Computed values

crystal & space group & system & method & remark & result \\
\hline
Al3 Nb2 Pt1 & Cmmm & - & HISS & - & density of states within about 0.2 eV of the Fermi level 0.259 states/eV per atom \\
Ga4N3As & P3m1 & - & BEEF-vdW & - & density of states within about 0.2 eV of the Fermi level 0.126 states/eV per atom \\
Hg1 N1 Zr2 & Cmcm & on the lattice of Zr2ZnN & GGA-PBEsol & - & density of states within about 0.2 eV of the Fermi level 0.465 states/eV per atom \\
TbMn2B2 & I4/mmm & - & r²SCAN & not the ground state & density of states within about 0.2 eV of the Fermi level 1.302 states/eV per atom; spin polarisation near the Fermi level -70.94 %; largest spin moment on one atom 6.019 μB \\
Cd1 La1 Mg1 Zn2 & I$\bar{4}$m2 & - & HSE & - & density of states within about 0.2 eV of the Fermi level 0.623 states/eV per atom \\
Al1 Cu2 Ti1 & P4/mmm & - & vdW-DF3-opt1 & - & density of states within about 0.2 eV of the Fermi level 0.836 states/eV per atom; mean Fermi velocity 3.225 10⁵ m/s \\
Ni2 Sc3 Zn1 & P4/mmm & +1.2% biaxial strain in the (100) plane & GGA-PBEsol & - & density of states within about 0.2 eV of the Fermi level 0.688 states/eV per atom; energy relative to the unstrained cell 2.482 meV/atom; mean in-plane stress, positive in tension 1.884 GPa \\
ordered SrGa$_{1.5}$Al$_{2.5}$ & P$\bar{4}$m2 & - & HISS & - & density of states within about 0.2 eV of the Fermi level 0.176 states/eV per atom \\
C1 Ge6 Si1 & R3m & -1% uniaxial strain along [0001] & MS-B86bl & - & density of states within about 0.2 eV of the Fermi level 0.061 states/eV per atom \\
PbGe2Si5 & P3m1 & - & vdW-DF-cx & - & density of states within about 0.2 eV of the Fermi level 0.227 states/eV per atom \\
Ba1 Ga1 Si1 & Pmmm & - & rVV10 & - & density of states within about 0.2 eV of the Fermi level 0.496 states/eV per atom \\
Co1 Cu5 & P4/mmm & - & TASK & - & density of states within about 0.2 eV of the Fermi level 0.403 states/eV per atom; spin polarisation near the Fermi level -41.16 %; largest spin moment on one atom 2.003 μB \\
Rh1 Ti1 Zn6 & Fm$\bar{3}$m & - & r²SCAN & doubtful & density of states within about 0.2 eV of the Fermi level 0.551 states/eV per atom \\
Sc2AsSe & P63/mmc & - & AM05 & - & density of states within about 0.2 eV of the Fermi level 0.497 states/eV per atom \\
ordered Sr$_{2}$Zn$_{0.5}$Mg$_{0.5}$ & P4/mmm & - & HSE12s & - & density of states within about 0.2 eV of the Fermi level 0.830 states/eV per atom; shear modulus (Hill average) 10.12 GPa; Young's modulus (Hill average) 25.19 GPa; elastic constant C11 29.59 GPa; elastic constant C12 8.47 GPa; elastic constant C13 12.25 GPa \\
Ge2 Si1 Ti3 Zr3 & P$\bar{6}$2m & - & OFR2 & - & density of states within about 0.2 eV of the Fermi level 0.602 states/eV per atom \\
Mg1 Pd4 Y1 & F$\bar{4}$3m & - & PBEsol+SOC & - & density of states within about 0.2 eV of the Fermi level 0.426 states/eV per atom \\
Ge2 Zr1 & Cmcm & - & r²SCAN & - & density of states within about 0.2 eV of the Fermi level 0.268 states/eV per atom \\
C1 Sc1 Zr3 & Pm$\bar{3}$m & - & DFT-LDA & - & density of states within about 0.2 eV of the Fermi level 0.930 states/eV per atom; shear modulus (Hill average) 66.38 GPa; Young's modulus (Hill average) 170.3 GPa; elastic constant C11 231.7 GPa; elastic constant C12 80.57 GPa; elastic constant C44 60.87 GPa \\
LiMoOsAl & F-43m & -1.2% biaxial strain in the (001) plane & GGA-PBEsol & - & density of states within about 0.2 eV of the Fermi level 0.129 states/eV per atom; energy relative to the unstrained cell 3.266 meV/atom; mean in-plane stress, positive in tension -3.170 GPa \\
Sc2SbS & R3m & - & DFT-LDA & - & density of states within about 0.2 eV of the Fermi level 0.619 states/eV per atom; mean Fermi velocity 3.034 10⁵ m/s \\
C2 Se1 Sn1 V4 & P$\bar{6}$m2 & - & DFT-LDA & - & density of states within about 0.2 eV of the Fermi level 0.730 states/eV per atom \\
S1 Sn1 Te1 & P6$_{3}$mc & -1% uniaxial strain along [1-100] & mBEEF & - & density of states within about 0.2 eV of the Fermi level 0.205 states/eV per atom \\
NaCl-type GaTe & - & +2.25% biaxial strain in the (001) plane, other dimensions held & optB88-vdW & - & density of states within about 0.2 eV of the Fermi level 0.484 states/eV per atom; mean Fermi velocity 9.534 10⁵ m/s; energy relative to the unstrained cell 7.589 meV/atom; mean in-plane stress, positive in tension 2.072 GPa \\